Simulation summary

r2SCAN+rVV10 run on zero-bias junction of FE ZrO2(001) (Pca2_1) with N-terminated HfN(111) on both sides, 8 cation planes thick, rock-salt HfN strained to fit the film, abrupt single-domain model, polarization counted from cubic fluorite, at the interface that the polarization points away from (remark: not checked against measurements; an electrode reconstructed) finished: O(film)–Hf(electrode) contacts per unit interface area = 7.5 per nm², min. contact length (film O to electrode Hf) = 2.13 angstrom, mean contact distance d(O_film–Hf_electrode) = 2.16 angstrom, Zr(film)–Hf(electrode) contacts per unit interface area = 11.3 per nm², min. contact length (film Zr to electrode Hf) = 3.22 angstrom, mean contact distance d(Zr_film–Hf_electrode) = 3.78 angstrom